Task: estimate the B2GP-PLYP-D3(BJ)//ωB97X-D3(BJ) result for dissociative ionization of gaseous TaF4Cl into TaF3Cl + F⁺ + 2 e⁻ by electron impact (remark: not checked against measurements).
Answer: 0 K thermochemical limit for the reaction 23.29 eV

Q: What does B2GP-PLYP-D3(BJ)//ωB97X-D3(BJ) give for the gas-phase electron-impact dissociative ionization e + LaHCl2 → LaCl2⁺ + H + 2e (remark: not checked against measurements)?
A: The 0 K thermochemical limit for the reaction is 8.68 eV.

Task: estimate the r2SCAN-D4//ωB97X-D3(BJ) result for the ionizing electron–TiCl2(NH2)2 collision producing TiCl2(NH2) + NH2⁺ + 2e in the gas phase (remark: not checked against measurements).
Answer: 0 K thermochemical limit for the reaction 14.60 eV

Q: What does B2GP-PLYP-D3(BJ)//ωB97X-D3(BJ) give for the gas-phase ion-pair formation e⁻ + HfCl3(SMe) → HfCl3⁺ + SMe⁻ + e⁻ (remark: not checked against measurements)?
A: The 0 K thermochemical limit for the reaction is 9.99 eV.

Task: estimate the ωB97M-V//ωB97X-D3(BJ) result for the gas-phase dissociative electron attachment e⁻ + AsMe2Ph → AsMe2 + Ph⁻ (remark: not checked against measurements).
Answer: 0 K thermochemical limit for the reaction 2.10 eV

Q: What does ωB97M-V//ωB97X-D3(BJ) give for the gas-phase dissociative ionization e⁻ + ZnCl(OMe) → Zn(OMe) + Cl⁺ + 2 e⁻ (remark: not checked against measurements)?
A: The 0 K thermochemical limit for the reaction is 17.47 eV.

Task: estimate the CCSD(T)//ωB97X-D3(BJ) result for the gas-phase dissociative electron attachment e⁻ + SiCl2Br → SiClBr + Cl⁻ (remark: not checked against measurements).
Answer: 0 K thermochemical limit for the reaction -0.73 eV

Q: What does CCSD(T)//ωB97X-D3(BJ) give for the gas-phase dissociative electron attachment e⁻ + SnMe2I → SnMeI + CH3⁻ (remark: not checked against measurements)?
A: The 0 K thermochemical limit for the reaction is 1.31 eV.

Q: What does B2GP-PLYP-D3(BJ)//ωB97X-D3(BJ) give for the gas-phase dissociative ionization e⁻ + ZnMe(O2CH) → ZnMe⁺ + O2CH + 2 e⁻ (remark: not checked against measurements)?
A: The 0 K thermochemical limit for the reaction is 11.99 eV.

Q: What does r2SCAN-D4//ωB97X-D3(BJ) give for the gas-phase dissociative ionization e⁻ + RhCp(CO)(N2) → Rh(CO)(N2)⁺ + Cp + 2 e⁻ (remark: not checked against measurements)?
A: The 0 K thermochemical limit for the reaction is 11.20 eV.

Q: What does B2GP-PLYP-D3(BJ)//ωB97X-D3(BJ) give for the gas-phase dissociative electron attachment e⁻ + GaEt2Cl → GaEtCl⁻ + C2H5 (remark: not checked against measurements)?
A: The 0 K thermochemical limit for the reaction is 1.10 eV.

Q: What does PBE0-D3(BJ)//ωB97X-D3(BJ) give for the F⁻ + SiCl2I⁺ ion-pair channel of gas-phase SiFCl2I under electron impact (remark: not checked against measurements)?
A: The 0 K thermochemical limit for the reaction is 10.64 eV.

Task: estimate the B2GP-PLYP-D3(BJ)//ωB97X-D3(BJ) result for the gas-phase dissociative ionization e⁻ + GeOBr2 → GeOBr + Br⁺ + 2 e⁻ (remark: not checked against measurements).
Answer: 0 K thermochemical limit for the reaction 14.60 eV

Q: What does r2SCAN-D4//ωB97X-D3(BJ) give for the gas-phase dissociative ionization e⁻ + PtS2 → PtS + S⁺ + 2 e⁻ (remark: not checked against measurements)?
A: The 0 K thermochemical limit for the reaction is 14.19 eV.

Q: What does CCSD(T)//ωB97X-D3(BJ) give for the gas-phase dissociative ionization e⁻ + CrOF → CrO + F⁺ + 2 e⁻ (remark: not checked against measurements; some of this molecule's thresholds have a large triples correction)?
A: The 0 K thermochemical limit for the reaction is 23.16 eV.

Q: What does ωB97M-V//ωB97X-D3(BJ) give for the gas-phase ion-pair formation e⁻ + Hthd → (CH3)3CC(OH)CHCO⁻ (rearranged) + tBu⁺ + e⁻ (parent molecule: 2,2,6,6-tetramethyl-3,5-heptanedione (enol)) (remark: not checked against measurements)?
A: The 0 K thermochemical limit for the reaction is 7.37 eV.